C vacancy near the interface of SiO2 on 4H-SiC(11-20), 4H-SiC side of interface 2, depth 3.8 Å, site with 4 Si neighbors
functional: HISS
remark: one site in one model; a metastable level in HSE06; includes a wider rearrangement of the stack; the carrier is trapped on other atoms nearby; the same calculation in HSE06 missed its lab check
defect level (-1/-2) above E_V of 4H-SiC: 3.02 eV